Simulation summary

## amorphous InGaO_x (In/Ga = 3/1), H atom (neighbours Ga at 1.59 Å (which has 3 O); nearest O at 2.67 and 2.70 Å) at an O vacancy holding one H (charge +1; as H on metal; the missing O was bonded to 3 In and 1 Ga; nearest metals Ga at 1.8 Å, In at 2.3 Å, In at 2.4 Å, In at 2.8 Å and In at 3.7 Å)
HSE06 on r²SCAN geometries results
remark: such values missed their lab check, which had only other elements; a learned potential made the glass
quadrupole coupling C_Q of ²H: 0.074 MHz
field-gradient asymmetry η: 0.04

## cubic dysprosia, magnesium replacing dysprosium, Wyckoff 8a site, 6-fold coordinated by O, mean neighbour distance 2.28 Å
HSE results
remark: the host's gap may be too narrow; not checked against measurements; 4f levels left out
transition level above valence band (+1/-1): 0.91 eV
transition level below conduction band (+1/-1): 4.56 eV